rhodium monosilicide (RhSi) in Pnma, Mg atom occupying a Rh lattice site, chemical-potential range limited by precipitation of the pure elements or by vacancies forming spontaneously, without other compounds as competing phases by RPBE on r2SCAN geometries (remark: not checked against measurements) → solution energy (Rh-rich, Mg from bulk Mg) 1.94 eV, solution energy (Si-rich, Mg from bulk Mg) 0.36 eV